First-principles data

PET-MAD-S 1.6 (machine-learned potential) predicts that Nb2TiMoS8 [Pm] has an isotropic shear modulus μ (Hill approximation) of 63.97 GPa, a Hill-averaged Young's modulus of 149.7 GPa, a highest Gamma-point phonon wavenumber of the calculated cell of 446.6 cm^-1, a ν$_{VRH}$ of 0.170, a speed of sound (longitudinal, polycrystalline) of 6.149 km/s and an isotropic aggregate V$_S$ of 3.878 km/s.